{"formula": "N/Mo(110) at a coverage of 10.7 atoms/nm²", "case": "recoil ejection of N from the surface, N sitting 0.33 Å below the top atom, 3-fold coordinated to substrate Mo, one run after a 10.2 eV kick straight out along the normal, lateral cell area 0.84 nm², 0 K", "xc": "r²SCAN molecular dynamics", "N height change z(4.63 fs) − z(0) [Å]": 0.54, "N height change z(9.69 fs) − z(0) [Å]": 1.07, "N height change z(14.42 fs) − z(0) [Å]": 1.51, "N height change z(20.76 fs) − z(0) [Å]": 2.02, "N height change z(27.67 fs) − z(0) [Å]": 2.50, "N height change z(36.48 fs) − z(0) [Å]": 3.01}